Calculated properties

rhombohedral Pb2Y2ZnW2O12 (R-3) (ε_biax = +1% in the (0001) plane) was studied in HSE06, where its calculated band gap equals 3.72 eV.
gamma-TeO2 (+1% strain applied along the [001] axis) was studied in HSE06, where its calculated band gap equals 4.26 eV. In the lab, unstrained TeO2 (amorphous) shows an optical gap of 3.44 eV.